Calculated properties

formula & space group & system & method & remark & result \\
\hline
Sr4ScTi3O12 & Im-3m, #229 & neutral strontium antisite on the titanium site, 40-atom cell, from the pure elements & optPBE-vdW & doubtful: it includes the strain energy of another functional's geometry & formation energy 10.8 eV \\
NaInAs & P-1, #2 & - & HSE & - & shear modulus (Hill average) 14.65 GPa; Young's modulus (Hill average) 37.96 GPa; Poisson's ratio (Hill average) 0.296; longitudinal speed of sound in a polycrystal 3.409 km/s; transverse speed of sound in a polycrystal 1.836 km/s; elastic Debye temperature 203.2 K \\
SrIrGaO6 & P312, #149 & zinc-for-gallium substitution, 1 in 6 & r²SCAN & - & lattice constant a 5.159 Å; lattice constant c 5.342 Å; mean distance from the doped site to its 6 nearest neighbours 2.050 Å; change in volume per atom 0.269 % \\
Y4SiAs2Se & I-4m2, #119 & (100) slab, 5.7 Å film & DFT-LDA & - & density of states within about 0.2 eV of the Fermi level 0.092 states/eV per atom \\